Simulation summary

Calculations on hexagonal NaBC (P63/mmc, #194) ((0001)-plane biaxial strain: +3%) with r2SCANh yield a theoretical bandgap energy of 2.02 eV.
With TASK, we obtain for CdZn4S4Te (R3m) a theoretical bandgap energy of 1.53 eV.
Calculations on monoclinic ordered In0.25Ga0.75P0.25Sb0.75 (Cm, #8) with DFT (r2SCAN) yield a theoretical bandgap energy of 0.00 eV.
Calculations on tetragonal Y3PdAg2 (P4/mmm, #123) (with the lattice vectors of Sc3PdAg2) with hybrid DFT (HSE06) yield a theoretical bandgap energy of 0.00 eV.
Measurements on Li3Sb (Fm-3m) find a band gap of 1.25 eV (β). Calculations on β-lithium antimonide with DFT (PBEsol) yield a theoretical bandgap energy of 0.71 eV.
With WC, we obtain for CaMg2PAs (Cm) a theoretical bandgap energy of 1.28 eV.
With hybrid DFT (HSE06), we obtain for orthorhombic ScZr4Mg (Cmmm, #65) a theoretical bandgap energy of 0.00 eV.
Calculations on rhombohedral Ca2AgO6I (R3, #146) ([1-100] axis strained by +4.5%, remaining dimensions unchanged) with GW (G₀W₀@HSE06) yield a theoretical bandgap energy of 3.90 eV.
With hybrid DFT (HSE06), we obtain for orthorhombic Mo3RhAl4 (Cmmm, #65) a theoretical bandgap energy of 0.00 eV.
With hybrid DFT (HSE06), we obtain for trigonal Ca2CdO3 (P-3m1, #164) a theoretical bandgap energy of 3.86 eV.
With PBEsol0, we obtain for monoclinic ordered Ba2ZnAs1.5P0.5 (Cm, #8) a theoretical bandgap energy of 1.84 eV.
With WC, we obtain for trigonal ordered Ga0.75Al0.25As0.25Sb0.75 (P3m1, #156) a theoretical bandgap energy of 0.00 eV.
With HSE03, we obtain for hexagonal TiAg3 (P63/mmc, #194) ((0001)-plane biaxial strain: -1%) a theoretical bandgap energy of 0.00 eV.
With HSEsol, we obtain for rhombohedral Ag2AuIn (R3m, #160) (with the lattice vectors of Ag2ZnIn) a theoretical bandgap energy of 0.00 eV.
Calculations on hexagonal YTlSSe (P-6m2, #187) (ε_[0001] = -2.4%, uniaxial) with WC yield a theoretical bandgap energy of 1.01 eV.
Calculations on tetragonal NbRhPtAg (I-4m2, #119) with hybrid DFT (HSE06) yield a theoretical bandgap energy of 0.00 eV.
With MS0, we obtain for MgBi2HfO6 (R3) (+3% shear strain between [11-20] and [0001]) a theoretical bandgap energy of 3.31 eV.
With DFT (LDA), we obtain for GaAl3As2PSb (Pm) (+0.5% biaxial strain in the (001) plane) (remark: doubtful: the gap is so narrow that the bands may be crossed or inverted) a theoretical bandgap energy of 0.14 eV.
With DD-r2SCANH, we obtain for BeMgCd2Te4 (P-42m) a theoretical bandgap energy of 2.73 eV.
With hybrid DFT (HSE06), we obtain for monoclinic HfVS2Se2 (C2/m, #12) a theoretical bandgap energy of 0.00 eV.
Calculations on orthorhombic ordered Cs0.5Li0.5I (Immm, #71) with vdW-DF yield a theoretical bandgap energy of 3.83 eV.
With hybrid DFT (HSE06), we obtain for orthorhombic PtIr (Pmmn, #59) a theoretical bandgap energy of 0.00 eV.
Calculations on monoclinic Zn2HgAsI3 (Pm, #6) ((010)-plane biaxial strain: +0.8%) with sX-LDA yield a theoretical bandgap energy of 1.32 eV.
With TASK, we obtain for monoclinic iodyl fluoride (Cc, #9) ((010)-plane biaxial strain: +3%) a theoretical bandgap energy of 3.17 eV.
Calculations on orthorhombic NbRuRhCu (Pmmm, #47) (with the lattice vectors of NbRuNiCu) with DFT (r2SCAN) yield a theoretical bandgap energy of 0.00 eV.
With optB88-vdW, we obtain for trigonal La3In2Si (P-3m1, #164) a theoretical bandgap energy of 0.00 eV.
Calculations on orthorhombic ordered Rb0.75K0.25I (Cmmm, #65) with r2SCANh yield a theoretical bandgap energy of 5.00 eV.
With rev-vdW-DF2, we obtain for monoclinic VB2F8 (C2/m, #12) a theoretical bandgap energy of 1.63 eV.
Calculations on tetragonal Ca3Cd2Al (P4/mmm, #123) with hybrid DFT (HSE06) yield a theoretical bandgap energy of 0.00 eV.
Calculations on trigonal KIrS2 (P-3m1, #164) with HSE12 yield a theoretical bandgap energy of 2.78 eV.
Calculations on monoclinic AlB3P4 (Cm, #8) ((010)-plane biaxial strain: -0.8%) with hybrid DFT (HSE06) yield a theoretical bandgap energy of 1.32 eV.
Calculations on tetragonal Na2SrSbF (P4/mmm, #123) with AK13 yield a theoretical bandgap energy of 1.84 eV.